Computed values

According to r2SCAN+rVV10, the (01-18) surface of Sr2N in R-3m has a work function of 2.68 eV.
At the r2SCAN level, the Co₂ScB₂ (105) surface in #139 (no spin) shows a work function of 3.63 eV.
According to PBEsol, the SrBa₃Ge₂ (100) surface in #11 has a work function of 1.74 eV.
According to r2SCAN, the Hf₆Ba₂N₉ (0001) surface in #162 has a work function of 2.63 eV.
At the r2SCAN level, the (11-24) surface of Li9Co8Al19 in P-31m (no spin) shows a work function of 3.78 eV.
At the r2SCAN level, the PtLaP (112̄1) surface in #187 shows a work function of 3.14 eV.
At the r2SCAN level, the IrRe₃ (101̄0) surface in #194 shows a work function of 4.89 eV.
According to r2SCAN, the (001) surface of Re2Al in I4/mmm has a work function of 4.15 eV.
According to r2SCAN, the (103) surface of Ag4Zn3 in I4/mmm has a work function of 4.22 eV.
According to r2SCAN, the (31-2) surface of WPt3 in C2/m has a work function of 5.32 eV.
At the r2SCAN level, the Pt₂NiSi₃ (011) surface in #62 (no spin) shows a work function of 4.90 eV.
At the r2SCAN level, the MgSiB₂ (201) surface in #131 shows a work function of 3.64 eV.
At the r2SCAN level, the NbYN₂ (101̄1) surface in #194 shows a work function of 3.09 eV.
According to r2SCAN+rVV10, the SnCuAgTe₃ (001) surface in #11 has a work function of 4.59 eV.
According to r2SCAN, the (10-10) surface of PdPtIn2 in P-3m1 has a work function of 4.01 eV.
According to r2SCAN, the Re₅NbTa₄ (112̄3) surface in #166 has a work function of 4.31 eV.